DFT results

Ru (0001), bare, reaction [C4H10O3P]H* + Hf(OtBu)4 → [C4H10O3P]Hf(OtBu)3* + tBuOH (Hf(OtBu)4 = tetrakis(tert-butoxo)hafnium) at a full inhibitor layer of butylphosphonic acid (bound by BuPO3H2 → PC4H10O3* + ½ H2; 5.7 per nm²), cell footprint 1.57 nm² by optB88-vdW//r2SCAN+rVV10 (remark: not checked against measurements; from a constrained structure, not a true saddle; its electronic state is in doubt; the reference layer relaxed to a lower form) -> transition-state energy referenced to the reactants at infinite separation 3.92 eV, activation energy from the adsorbed state 5.02 eV